Computed values

When a neutral Ni-on-Ir antisite (8-fold site) in Ir2RhNiAl4 (P4mm) (32-atom cell) is calculated with LDA, the density of states N(E) averaged over approximately E$_{F}$ ± 0.4 eV is 0.356 states/eV per atom.
When the (110) facet of lanthanum oxide La$_{2}$O (P4/mmm) (slab thickness = 5.1 Å) is calculated with BEEF-vdW (remark: doubtful: it includes the strain energy of another functional's geometry), the surface energy is 0.70 J/m2.
When neutral antisite Sn on the Se sublattice (next to 1 Sn and 2 Te) in a sheet of Sn$_{2}$TeSe$_{6}$ (simulation box of 27 atoms) is calculated with r²SCAN+D3(BJ) (remark: doubtful), the CBM depth below vacuum is 4.85 eV.
We ran optB88-vdW on the (100) facet of Au$_{8}$Zn$_{2}$Sn intermetallic (C2/m) (slab thickness = 14.1 Å) and found that its density of states N(E) averaged over approximately E$_{F}$ ± 0.2 eV is 0.291 states/eV per atom.